titanium oxybromide (TiOBr) [Pmmn]
functional: r2SCAN meta-GGA
remark: doubtful: it includes the strain energy of another functional's geometry
formation energy: -2.41 eV/atom

AgCu2RhMg4 [R-3m]
functional: DFT (PBEsol)
formation energy: -0.20 eV/atom

K4RbCsBr6 [C2/m]
functional: r2SCAN meta-GGA
formation energy: -2.08 eV/atom

Sn2Ta2La [I4/mmm]
functional: rMS-RPBEl
formation energy: -0.27 eV/atom

In2Ca3O6 [I4/mmm]
functional: DFT (PBEsol)
formation energy: -2.19 eV/atom

Na5PO4Te [P4/nmm]
functional: r²SCAN+D4
formation energy: -2.00 eV/atom

Sn3Ti3Sc2Zr [Amm2]
functional: HSE06 hybrid DFT
formation energy: -0.46 eV/atom

Cu3Co2Ta3 [P-62m]
functional: MACE-MPA-0 (machine-learned potential)
formation energy: -0.02 eV/atom

NiMn5 [P-62m]
functional: TPSS
remark: doubtful: it includes the strain energy of another functional's geometry
formation energy: 0.01 eV/atom

AgTiF6 [P-1]
functional: SevenNet-0 (machine-learned potential)
remark: doubtful: it relaxed to a cell whose proportions differ from the given one's by over 8%
formation energy: -2.49 eV/atom

AlInAsSb [P2_1/m]
functional: HSE06 hybrid DFT
formation energy: -0.09 eV/atom

Mg5ZnS2Te4 [P3m1]
functional: PET-MAD-S 1.6 (machine-learned potential)
formation energy: -1.14 eV/atom

Na2Hg2GeSn [P-6m2]
functional: SevenNet-l3i5 (machine-learned potential)
remark: doubtful: it relaxed to a cell whose proportions differ from the given one's by over 8%
formation energy: -0.11 eV/atom

ZnNi6Fe [P4/mmm]
functional: DFT (PBEsol)
formation energy: -0.12 eV/atom

Au4Ca3Sr [P3m1]
functional: PET-OMAD-S (machine-learned potential)
formation energy: -0.54 eV/atom

Cu3SrO4 [Cmmm]
functional: WC
remark: doubtful: it includes the strain energy of another functional's geometry
formation energy: -1.15 eV/atom